Task: estimate the r2SCAN meta-GGA result for CoNi7 (Fm-3m).
Answer: density of states within about 0.2 eV of the Fermi level 1.023 states/eV per atom, spin polarisation near the Fermi level -76.34 % and largest spin moment on one atom 1.962 μB

Task: estimate the vdW-DF3-opt2 result for CaSrZn2Sn2 (No. 164) (keeping the BaSrZn2Sn2 lattice).
Answer: density of states within about 0.2 eV of the Fermi level 0.308 states/eV per atom

Task: estimate the r2SCAN meta-GGA result for Mg3Sc2Co2 (No. 12) (uniaxially strained by -2.4% along [001], zero transverse strain).
Answer: density of states within about 0.2 eV of the Fermi level 0.583 states/eV per atom, energy relative to the unstrained cell 3.432 meV/atom and uniaxial stress, positive in tension -2.442 GPa

Task: estimate the r2SCAN meta-GGA result for Sc4PtAg2Ga (No. 166).
Answer: density of states within about 0.2 eV of the Fermi level 0.691 states/eV per atom, shear modulus (Hill average) 38.80 GPa, Young's modulus (Hill average) 103.3 GPa, elastic constant C11 159.0 GPa, elastic constant C12 79.52 GPa and elastic constant C13 64.54 GPa

Task: estimate the r2SCAN meta-GGA result for Co3Ni5 (No. 123) (keeping the Co3Cu5 lattice).
Answer: density of states within about 0.2 eV of the Fermi level 0.879 states/eV per atom, spin polarisation near the Fermi level -65.97 %, largest spin moment on one atom 2.042 μB and orbital moment of the most magnetic element 0.068 μB

Q: What does HSE06 hybrid DFT give for Zr2NiPd (No. 26)?
A: The density of states within about 0.2 eV of the Fermi level is 0.423 states/eV per atom.

Task: estimate the HSE06 hybrid DFT result for MgLaCo2Sb2 (No. 164).
Answer: density of states within about 0.2 eV of the Fermi level 0.415 states/eV per atom

Task: estimate the DFT-LDA result for YSc2InN (No. 123) ((100) plane strained biaxially by +1.5%).
Answer: density of states within about 0.2 eV of the Fermi level 0.497 states/eV per atom

Q: What does GGA-PBEsol give for Nb2NiSb (No. 11)?
A: The density of states within about 0.2 eV of the Fermi level is 0.773 states/eV per atom, the shear modulus (Hill average) is 44.67 GPa, the Young's modulus (Hill average) is 123.6 GPa, the Poisson's ratio (Hill average) is 0.383, the longitudinal speed of sound in a polycrystal is 5.119 km/s and the transverse speed of sound in a polycrystal is 2.229 km/s.

Q: What does rMS-RPBEl give for Y2NiZn3 (No. 25) (keeping the La2NiZn3 lattice)?
A: The density of states within about 0.2 eV of the Fermi level is 0.773 states/eV per atom.

Q: What does GGA-PBEsol give for Mn2Rh3Sb (No. 164) (under biaxial strain of +3% in the (0001) plane, other dimensions fixed)?
A: The density of states within about 0.2 eV of the Fermi level is 0.596 states/eV per atom, the spin polarisation near the Fermi level is -0.73 %, the largest spin moment on one atom is 3.835 μB, the magnetocrystalline anisotropy (positive for an easy axis) is -0.038 meV/atom, the magnetocrystalline anisotropy per volume (positive for an easy axis) is -0.395 MJ/m³ and the orbital moment of the most magnetic element is 0.020 μB.

Q: What does MGGAC give for AuPTe (Cm) (-1.2% uniaxial strain along [010])?
A: The density of states within about 0.2 eV of the Fermi level is 0.250 states/eV per atom.